(110) face of rutile TiO2 without adsorbates, top Ti atom (originally bonded to 5 O) carrying 2 Me2amd (the surface has 2 H on its O atoms; Me2amd = N,N'-dimethylacetamidinate), 1.15 nm² cell
functional: r2SCAN+rVV10
remark: a state may be metastable; crowded by its periodic images; sensitive to the slab's thickness
Bader charge of the Ti atom: 2.30 e
total ligand charge from Bader analysis: -0.91 e
displacement of the Ti atom away from the surface: 0.94 Å
shortest bond length between the Ti atom and the surface: 1.93 Å
number of remaining Ti–surface bonds: 4